DFT results

Within r2SCAN+rVV10, originally adsorbate-free Si(100) with buckled dimer rows in p(2×2) order, with 5.1 F nm⁻² added by adsorption (1.18 nm² surface cell) (remark: from a provisional projection) is found to have a pre-modification mean ICOHP of the Si-Si back bonds that survive, at surface Si that becomes bonded to 1 added F of -5.59 eV and a final-state average ICOHP of the unbroken back bonds to Si of surface Si atoms having 1 added F neighbors of -5.49 eV.